CCSD(T) with measured sublimation enthalpies run on reaction Mo(CH2CHCH2)Cp(CO)2(g) + 6 O3(g) → Mo(s) + 10 CO2(g) + 5 H2(g) finished: ΔH_298K for the reaction = -48.37 eV
DFT-r2SCAN run on Co at the coincidence interface of Rh(111) with β-Si3N4(0001), one solute atom per 1.56 nm², matched at 25:3 surface cells, rotated by 30°, Si3N4 strained by 2% and 2% (remark: this method missed its lab check; an idealized interface, with no sites tried inside the Si3N4; the host has moments that may be an artifact; includes a transfer of charge that parted faces wouldn't have) finished: Δ(2γ_int) per solute atom in the Rice-Wang model, solute on the Si3N4 fracture surface (negative = embrittling) = 0.54 eV, segregation-induced change in W_sep per unit area (solute staying on the Si3N4 fracture surface) = 0.06 J/m^2
r2SCAN ΔSCF run on amorphous InGaZnO4 (cooled at 3 K/ps), Zn atom (neighbours O at 1.97, 2.00, 2.03 and 2.06 Å; nearest metal Zn at 2.78 Å), defect-free, quenched sample 4 (remark: not checked against measurements; a learned potential made the glass) finished: XPS chemical shift ΔEb of the Zn 2p level relative to its mean in the defect-free film = 0.30 eV
RPBE on rescaled r2SCAN geometries run on MoSi2 [I4/mmm, no. 139], unsupported nanowire of diameter 0.44 nm with its axis along [001], made, 9 atoms per repeat, as Mo3Si6 (remark: this method missed its lab check on elements' work functions; partly reconstructed from the ideal cut) finished: Φ = 4.12 eV
DFT-r2SCAN run on interstitial N at the Σ9 (221)[1-10] symmetric tilt grain boundary in CsCl-type NiAl, 1.35 solute atoms per nm² (remark: a lower structure may exist) finished: shortest N-Al contact = 1.93 Å, shortest N-Ni contact = 1.94 Å, Bader charge of the N solute = -2.48 e, grain boundary expansion relative to the clean boundary, measured along the boundary normal = 0.07 Å
vdW-DF2 run on Me3Ga adsorbed on adsorbate-free Ta(110), coverage 0.81 per nm², reacted: split into GaCH3 (on Ta) and 2 × CH3 (on Ta), 2 Ga-C bonds opened (remark: the same calculation in r2SCAN+rVV10 missed its lab check; other products may be lower) finished: adsorption energy of the reacted state relative to the gas-phase molecule (negative if exothermic) = -2.17 eV
ωB97X-D3(BJ) run on gaseous GaH2, name: gallium dihydride finished: zero-point energy = 0.279 eV
HSE06 on r2SCAN+rVV10 geometries run on 2D SnSe (monolayer, SnS prototype), at -2% strain along the zigzag axis with the other axis held, relaxed from a polar start (remark: not checked against measurements) finished: 2D electric polarization in the plane of the sheet = 310 pC/m, metal-ion effective charge averaged over its polar off-centering = 5.1 e
ωB97M-V//r2SCAN+rVV10 run on NH adsorbed on fluorinated α-Al2O3(0001), with 15.3 bridging F per nm², coverage 0.73 per nm², intact (remark: not checked against measurements; at best metastable, as a reacted form is lower in r2SCAN+rVV10) finished: electronic adsorption energy ΔE_ads, exothermic negative = -0.10 eV
HSE06 + one-dimensional multiphonon theory run on GaN, substitutional K on the Ga site (KGa), net spin 1 μB at charge -1 and 0 μB at charge -2 (remark: from an extrapolated curve; other routes probably dominate; such values missed their lab check badly, and real capture can be far faster) finished: hole capture cross-section σp at 300 K via direct multiphonon emission, defect charge q = -2 before capture = 2.1e-18 cm², hole capture cross-section σp at 150 K via direct multiphonon emission, defect charge q = -2 before capture = 1.2e-18 cm², hole capture cross-section σp at 450 K via direct multiphonon emission, defect charge q = -2 before capture = 5.7e-18 cm², direct multiphonon hole capture coefficient at 300 K for the defect in charge state -2 = 2.1e-11 cm³/s, activation energy of the hole capture cross section near 300 K for charge state -2 = 0.05 eV
B2GP-PLYP-D3(BJ)//ωB97X-D3(BJ) run on gas-phase dissociation MoCp2(OH) → MoCp(OH) + Cp (remark: not checked against measurements) finished: BDE at 0 K = 3.40 eV
PBE0-D3(BJ) run on gas-phase reaction TaCl4(OiPr) → TaCl4(OH) + propene (remark: not checked against measurements) finished: molar enthalpy of reaction, Δ_rH_m, at 298 K = 99.3 kJ/mol, reaction entropy at 298 K and 1 bar = 177 J/(mol K)
ωB97M-V//ωB97X-D3(BJ) run on gas-phase dissociative ionization e⁻ + Mo(NtBu)Br → MoBr⁺ + NtBu + 2 e⁻ (remark: not checked against measurements) finished: thermochemical threshold at 0 K = 12.39 eV
DFT-HSE06 run on polar orthorhombic (Pca21) ZrO2 with Ca on 6.25% of the cation sites and compensating vacancies on 3.12% of the O sites, stress-free, one quasi-random Zr30Ca2O62 cell (remark: not checked against measurements; the polar phase is strongly distorted) finished: calculated E_gap (counting any defect levels) = 5.39 eV
HSE06 ΔSCF on r2SCAN+rVV10 geometries run on (101) surface of α-cristobalite SiO2 with a single-silanol density of 4.9 nm⁻², surface O atom (bonded to Si, and to Hf of the adsorbate; 0.4 Å below the adsorbate-free surface's top heavy atom) beside the adsorbed product of the step O-Hf(NEtMe)2(OH)* + H2O → O-Hf(NEtMe)(OH)2* + HNEtMe (earlier: Hf(NEtMe)4 binds at O-H and loses NEtMe as HNEtMe, then H2O replaces the grafted group's NEtMe with OH, releasing HNEtMe), coverage 0.61 per nm² (remark: its lab check passed, but had no case like this; the product may have lower forms) finished: binding energy Eb of the oxygen 1s level with respect to the vacuum level of the surface without adsorbates (calibrated to one measured line) = 536.92 eV, O 1s CLS relative to the substrate component = -1.03 eV
RPBE run on interfacial N in the Ru(0001)/Ti(0001) coincidence cell, one solute atom per 1.01 nm², matched at 16:13 surface cells, rotated by 13.9°, Ti strained by 2.2% and 2.2% (remark: the same calculation in r2SCAN missed its lab check; an idealized interface, with no sites tried inside the Ti; the conductor would break within itself first) finished: change in ideal work of separation per segregant atom, Rice-Wang thermodynamic model, segregant on the Ti fracture surface (negative if embrittling) = -1.23 eV